Mg$_{4}$TeS$_{3}$ in Pm$\bar{3}$m, No. 221 by HSE06 → net magnetic moment μ 0.0 μB/atom
Ti3GeO8 in Cmmm by r2SCAN+U+rVV10 → net magnetic moment μ 0.0 μB/atom
SrBiSe$_{2}$F in P2$_{1}$/m, No. 11 by r2SCAN+rVV10 → net magnetic moment μ 0.0 μB/atom
Al$_{4}$SiC$_{4}$ in Pnma, No. 62 by HSE06 → net magnetic moment μ 0.0 μB/atom
NaPt$_{4}$Ge$_{2}$ in P4$_{2}$/mnm, No. 136 by r2SCAN → net magnetic moment μ 0.0 μB/atom
LiScGeO$_{4}$ in Pnma, No. 62 by r2SCAN+U → net magnetic moment μ 0.0 μB/atom
Ba$_{3}$Pt$_{4}$In$_{4}$ in I$\bar{4}$3m, No. 217 by r2SCAN → net magnetic moment μ 0.0 μB/atom
YCuAl in P$\bar{6}$2m, No. 189 by r2SCAN → net magnetic moment μ 0.0 μB/atom
HfSe$_{3}$ in P2$_{1}$/m, No. 11 by r2SCAN → net magnetic moment μ 0.0 μB/atom
PdCrSbO6 in P42nm by r2SCAN+U → net magnetic moment μ 0.0 μB/atom
Sm5Ir2Tl in I4/mcm by r2SCAN (remark: 4f moments left out) → net magnetic moment μ 0.1 μB/atom
AlSiO$_{3}$ in P$\bar{3}$1m, No. 162 by r2SCAN0 → net magnetic moment μ 0.0 μB/atom